DFT results

Ir2SbP3 (P2_1) by r²SCAN+rVV10 → average volume per atom 16.9 A^3/atom
Zn5MgK2O7 (Pmn2_1) by HSE06 → computed minimum direct energy gap 2.75 eV, mass per unit volume 4.56 g/cm³, energy above the lowest-energy combination of other phases 23 meV/atom